According to WC, RhAl$_{3}$(110) [P4/mmm] (t$_{film}$ = 4.0 Å) has a surface energy of 1.72 J/m2.

According to rev-vdW-DF2, AgBiOCl2 [Cmcm] has a volume of 21.0 Å³/atom.

According to PBEsol, IrGe(001) [Pnma] (t$_{film}$ = 9.4 Å) has a surface energy of 1.73 J/m2.

According to PBE, a neutral silver-on-antimony antisite in beta-AgMgSb (periodic cell with 24 atoms) has a density of states within about 0.4 eV of the Fermi level of 0.316 states/eV per atom.

At the PBE level, cadmium at the lithium position in ilmenite lithium niobate (1-in-8 replacement) shows a substitution energy of 3.65 eV.

According to r2SCAN, YScIn2N4 [Pmm2] (remark: doubtful) has a hole mass (harmonic mean over directions) of 0.675 m_e.

At the PBEsol level, a neutral phosphorus-site vacancy (site 2 of 3) in Ga$_{5}$P$_{3}$AsSb [Cm] (periodic cell with 30 atoms) shows a calculated gap between filled and empty levels of 0.000 eV.

According to r2SCAN, O substituting for N (site 1 of 2) in Hf3CN2 [C2/c] (1 in 12) (remark: doubtful) has a substitution energy of -1.23 eV.

At the WC level, rutile manganese(II) fluoride(001) (t$_{film}$ = 5.0 Å) (remark: not the ground state) shows a calculated band gap of 1.48 eV. Experiment gives bulk MnF2 (rutile, P42/mnm) a band gap of 9.0 eV.

According to r2SCAN, a neutral carbon-site vacancy (4-fold site) in ZrSiC$_{2}$ [P6$_{3}$mc] (periodic cell with 32 atoms) (remark: doubtful: the moment doesn't fit the electron count, so bands are partly filled on this k-mesh) has a net spin moment of the cell of 0.562 μB and a largest spin moment on one atom of 0.052 μB.

At the PBE level, lead at the indium position (site 1 of 3) in Au$_{4}$In$_{7}$Sn [P$\bar{4}$3m] (1-in-14 replacement) shows a density of states within about 0.4 eV of the Fermi level of 0.384 states/eV per atom.

At the HSE06 level, hexagonal diamond silicon(11$\bar{2}$0) (slab thickness 5.7 Å, H-passivated) shows an ionization potential of 5.69 eV.

According to GLLB-SC, the (11-20) surface of CuPt-ordered InGaP2 [R3m] (8.0 Å film) has a calculated smallest direct gap of 2.713 eV. Experimentally, bulk Ga0.5In0.5P (CuPt-ordered, R3m) has a band gap of 1.85 eV (298 K, ordered alloy, smallest gap observed).

According to PBE, the (010) surface of TiO2 [Pnma] (5.7 Å film) has a surface energy of 0.21 J/m2. Measurements on TiO2 (rutile, P42/mnm) find a mean surface energy of 2.2 J/m² (anhydrous surface).

At the PBEsol level, Sr$_{2}$ScVO$_{6}$ [I4/m] shows a lowest optical phonon at the zone centre (negative if imaginary) of 36.85 cm⁻¹, a mean electronic relative permittivity of 6.548 and a long-wavelength refractive index (mean over directions) of 2.559.

According to optB88-vdW, NaCl-type scandium monocarbide has a volume of 12.8 Å³/atom.